r2SCAN meta-GGA gives Pb2Ti4O9F2 (space group C2/m, no. 12) a mean nearest-neighbour (NN) distance of fluorine for a coordination number of 4 of 2.463 Å.